Computed values

With r²SCAN+rVV10, we obtain for the (010) surface of TiSi in Cmmm (10.3 Å film) a density of states within about 0.2 eV of the Fermi level of 0.679 states/eV per atom.
Calculations on an atomically thin sheet of MoS4Sn in Cm (2 ML) with LDA yield a density of states within about 0.2 eV of the Fermi level of 0.329 states/eV per atom.
With PBEsol, we obtain for a (110) surface slab of AgSc (around 7 Å in thickness) a density of states within about 0.2 eV of the Fermi level of 1.225 states/eV per atom.
With PBEsol, we obtain for a (110)-oriented surface of Ge4NbTi in F222 (film thickness 8.6 Å) a density of states within about 0.2 eV of the Fermi level of 0.674 states/eV per atom.